Formula, Symmetry, Case, Method, Remark, Result, experimental value
LaSc2AlO6, R3, -, vdW-DF-cx, -, volume 11.5 Å³ per atom, -
Sc4InBiN2, P-6m2, "neutral In vacancy, 32-atom cell", r2SCAN, -, mean outward shift of the defect site's first shell of neighbours 0.001 Å; largest shift of a host atom 0.056 Å, -
V2Cr2GaSe8, Imm2, "(110) facet, 10.1 Å film", HSEsol, -, largest spin moment on one atom 3.099 μB, -
CrRuIrGa, F-43m, "(110) facet, 10.5 Å film", r2SCAN, not the ground state, net magnetic moment 0.59 μB per atom, -
NaAgIn2Te4, I-4, -, N12, -, calculated widest gap near the Fermi level 0.648 eV; calculated gap between filled and empty levels 0.648 eV, -
VIr2Co, P4/mmm, "Nb_{V}, 1 in 8", HSE06, -, density of states within about 0.4 eV of the Fermi level 0.363 states/eV per atom, -
Mn4Pt4Ni5, I4/m, -, PET-OMat-S (machine-learned potential), not the ground state, formation energy -0.21 eV per atom, -
SrCa2Pt9, C2/m, "Hf_{Ca}, 1 in 6", HSE06, -, substitution energy 0.47 eV, -
Sr2CaSbBr3, P4/mmm, "Sr_{Ca}[0], 28-atom cell", r2SCAN, -, mean outward shift of the defect site's first shell of neighbours 0.064 Å; largest shift of a host atom 0.072 Å, -
Cd4ZnHgSe5Te, Cm, -, r2SCAN, -, volume 28.9 Å³ per atom, -
rock-salt cadmium sulphide, Fm-3m, -, r2SCAN50, -, calculated widest gap near the Fermi level 3.859 eV; calculated gap between filled and empty levels 3.859 eV, "CdS (wurtzite, P63mc): band gap 2.45 eV (direct)"
CoCuAl3, R3m, -, PBEsol, -, lattice constant a 2.740 Å; lattice constant c 31.37 Å; density 4.969 g/cm³; mean distance to the nearest neighbour 2.521 Å; shortest distance between two atoms 2.409 Å, -
Sb2AsS2, C2/m, "sheet, 3 layers", r2SCAN+D3(BJ), -, ionization potential 4.52 eV, -
ordered Cd0.5Hg0.5S, I-42d, "(110) facet, 8.3 Å film", optB88-vdW, doubtful: it includes the strain energy of another functional's geometry, surface energy 0.45 J/m², -
KEuPdO3, C2/m, "(100) facet, 12.6 Å film", PBEsol, -, net magnetic moment 1.00 μB per atom, -
KMoPO5Cl, P4/nmm, "Se_{P}, 1 in 4", HISS, -, calculated gap between filled and empty levels 3.503 eV; net spin moment of the cell 3 μB, -